Calculated properties

| Formula | Case | Functional | Remark | Result |
|---|---|---|---|---|
| electron-induced heterolytic dissociation Ru(CO)4(PH3) → Ru(CO)4⁻ + PH3⁺ in the gas phase | - | B2GP-PLYP-D3(BJ)//ωB97X-D3(BJ) | not checked against measurements | thermodynamic threshold (T = 0 K) 9.12 eV |
| 2H-AlN | gallium substitutional on aluminum, each chemical potential set to the energy per atom of the pure element | r2SCAN with HSE06 band edges | not checked against measurements | defect formation energy with EF halfway between the VBM and CBM 2.00 eV; favored charge state for the Fermi level at the gap center 0.00 e |